Computed values

crystal & symmetry & functional & principal component of the electric field gradient at the barium site [×10²¹ V/m²] & EFG asymmetry parameter η at the Ba site & Ba quadrupolar coupling constant CQ (absolute value) [MHz] & Ba NQR frequency ν_NQR (highest line) [MHz] & principal component of the electric field gradient at the palladium site [×10²¹ V/m²] & EFG asymmetry parameter η at the Pd site \\
\hline
BaPd2H4 & #88 & DFT-r2SCAN & 4.10 & 0.00 & 23.4 & 11.7 & 7.75 & 0.15 \\